Computed values

Calculations on lanthanum molybdenum gallium carbide (LaMo2Ga2C) (P4/mmm) (at the lattice parameters of LaMo2Si2C) with LDA (VWN) yield a density of states within about 0.2 eV of the Fermi level of 0.568 states/eV per atom.